DFT results

Task: estimate the PBE+D3(BJ)+SOC result for Lu (P6₃/mmc).
Answer: average DOS within approximately ±0.2 eV of the Fermi level 1.734 states/eV per atom and Fermi-surface average of v_F 2.784 10⁵ m/s

Task: estimate the RPBE result for a (110)-oriented film of FeAl (~8 Å thick).
Answer: average DOS within approximately ±0.2 eV of the Fermi level 0.879 states/eV per atom, spin polarization near the Fermi level -56.20 % and largest local spin magnetic moment μ_spin 2.073 Bohr magnetons

Q: What does PBE give for Co₂PtCu (Pmmm)?
A: The average DOS within approximately ±0.2 eV of the Fermi level is 1.027 states/eV per atom, the Fermi-surface average of v_F is 2.879 10⁵ m/s, the spin polarization near the Fermi level is -69.39 % and the largest local spin magnetic moment μ_spin is 1.747 Bohr magnetons.

Q: What does PW91 give for TiIrO₄(0 1 0) surface (P2₁/c) (4.6 Å thick film)?
A: The average DOS within approximately ±0.2 eV of the Fermi level is 0.810 states/eV per atom.